monoclinic Sr(SeCN)₂ [C2/c] / r2SCAN+rVV10 / theoretical band gap 3.72 eV
tetragonal Li₃ZnF₅ [I4₁], spin-paired calculation / r2SCAN+U / theoretical band gap 6.01 eV